DFT results

S5 Se3 Sn3 Zr1 in P3m1, No. 156, substitutional nitrogen on the sulfur site (site 3 of 5), 1 in 15; SevenNet-0+D3(BJ) (machine-learned potential); substitutional energy 1.52 eV
Br1 Cl1 Th1 in P2₁/m, No. 11, substitutional sulfur on the bromine site, 1 in 8; r2SCAN+D4+SOC; substitutional energy 0.02 eV
Hf1 N4 Ti5 Zr2 in Pmm2, No. 25, substitutional oxygen on the nitrogen site (next to 1 Hf and 5 Ti), 1 in 12; DFT (r2SCAN); substitutional energy -1.57 eV
15R-SiC in R3m, Mg substituting for Si (site 4 of 5), 1 in 35; DFT (r2SCAN); substitutional energy 4.54 eV